Calculated properties

amorphous In-Ga-Zn oxide (In:Ga:Zn = 3:1:2), O atom (bonded to 4 In at 2.15 to 2.30 Å), defect-free, quenched sample 4 by HSE06 on r2SCAN geometries (remark: such values missed their lab check; a learned potential made the glass) => ¹⁷O quadrupolar coupling constant C_Q -1.64 MHz
amorphous InGaZnO4, O atom (bonded to 1 In, 1 Ga and 2 Zn at 1.86 to 2.38 Å), defect-free, quenched sample 7 by r2SCAN with semicore states (remark: such values missed their lab check; a learned potential made the glass) => ¹⁷O quadrupolar coupling constant C_Q 3.85 MHz
amorphous In-Ga-Zn oxide (In:Ga:Zn = 2:2:1), O atom (bonded to 2 In and 1 Ga at 1.86 to 2.13 Å), defect-free, quenched sample 5 by LAK on r2SCAN geometries (remark: such values missed their lab check; a learned potential made the glass) => ¹⁷O quadrupolar coupling constant C_Q 3.65 MHz
a-In–Ga–Zn–O with cation ratio In:Ga:Zn = 1:3:6, O atom (bonded to 2 Ga and 1 Zn; 3.77 Å from the defect) at interstitial H (charge -1; as a hydroxyl; nearest metals Ga at 2.3 Å, Zn at 2.4 Å, Zn at 2.7 Å, Zn at 2.8 Å and In at 3.0 Å) by LAK on r2SCAN geometries (remark: such values missed their lab check; a learned potential made the glass; metals trap two of the electrons, and in HSE06 such forms are almost never as stable as charge +1) => ¹⁷O quadrupolar coupling constant C_Q 4.87 MHz
amorphous In-Ga-Zn oxide (In:Ga:Zn = 10:1:1), O atom (bonded to 4 In; 3.41 Å from the defect) at an O vacancy holding one H (charge -1; as H on metal; the missing O was bonded to 3 In; nearest metals In at 2.1 Å, In at 2.2 Å, In at 2.3 Å, In at 2.6 Å and In at 3.6 Å) by LAK on r2SCAN geometries (remark: such values missed their lab check; a learned potential made the glass; it may ionize in a larger cell; metals trap two of the electrons, and in HSE06 such forms are almost never as stable as charge +1) => ¹⁷O quadrupolar coupling constant C_Q 2.85 MHz
glassy Ga2O3, O atom (bonded to 3 Ga at 1.87 to 1.95 Å), defect-free, melt-quenched sample 4 by HSE06 on r2SCAN geometries (remark: such values missed their lab check; a learned potential made the glass) => ¹⁷O quadrupolar coupling constant C_Q 6.12 MHz
amorphous In-Zn oxide (In:Zn = 1:1), O atom (bonded to 1 In and 3 Zn at 1.93 to 2.18 Å) (the lower in coupling of 2 such), defect-free, quenched sample 2 by r2SCAN with semicore states (remark: such values missed their lab check; a learned potential made the glass) => ¹⁷O quadrupolar coupling constant C_Q -2.00 MHz
amorphous In-Zn oxide (In:Zn = 1:3), O atom (bonded to 2 In and 2 Zn; 3.58 Å from the defect) at an O vacancy (charge 0; the missing O was bonded to 1 In and 3 Zn; nearest metals Zn at 1.7 Å, In at 1.9 Å, Zn at 1.9 Å, Zn at 2.2 Å and Zn at 3.0 Å) by LAK on r2SCAN geometries (remark: such values missed their lab check; a learned potential made the glass; it may ionize in a larger cell; the sign means little, as η is near 1) => ¹⁷O quadrupolar coupling constant C_Q -3.50 MHz
In-Zn-O in the amorphous phase (In:Zn at. ratio 1:5), O atom (bonded to 1 In and 3 Zn; 3.42 Å from the defect) at an O vacancy (charge +2; the missing O was bonded to 3 In; nearest metals In at 2.1 Å, In at 2.3 Å, In at 2.9 Å, Zn at 2.9 Å and Zn at 3.1 Å) by LAK on r2SCAN geometries (remark: such values missed their lab check; a learned potential made the glass; includes a lasting rearrangement of the glass) => ¹⁷O quadrupolar coupling constant C_Q -2.88 MHz
In-Zn-O in the amorphous phase (In:Zn at. ratio 2:1), O atom (bonded to 1 In and 2 Zn; to 2 In and 2 Zn without the defect; 3.34 Å from the defect) at an O vacancy (charge +2; the missing O was bonded to 3 In; nearest metals In at 2.2 Å, In at 2.4 Å, In at 2.6 Å, In at 3.2 Å and Zn at 3.3 Å) by HSE06 on r2SCAN geometries (remark: such values missed their lab check; a learned potential made the glass) => ¹⁷O quadrupolar coupling constant C_Q 4.43 MHz
amorphous In-Ga-Zn oxide (In:Ga:Zn = 2:1:2), O atom (bonded to 3 In and 1 Ga; 3.12 Å from the defect) at an O vacancy (charge 0; the missing O was bonded to 3 In and 1 Ga; nearest metals Ga at 1.8 Å, In at 2.0 Å, In at 2.4 Å, In at 2.5 Å and Ga at 3.5 Å) by DFT (r2SCAN) (remark: such values missed their lab check; a learned potential made the glass) => ¹⁷O quadrupolar coupling constant C_Q -2.50 MHz, η (EFG) 0.38
a-In–Ga–Zn–O with cation ratio In:Ga:Zn = 2:1:1, O atom (bonded to 3 In and 1 Ga; 3.65 Å from the defect) at an O vacancy holding one H (charge +1; as H on metal; the missing O was bonded to 2 In and 1 Ga; nearest metals In at 2.1 Å, In at 2.1 Å, Ga at 2.8 Å, Zn at 3.7 Å and Ga at 3.9 Å) by HSE06 on r2SCAN geometries (remark: such values missed their lab check; a learned potential made the glass; includes a lasting rearrangement of the glass) => ¹⁷O quadrupolar coupling constant C_Q 3.52 MHz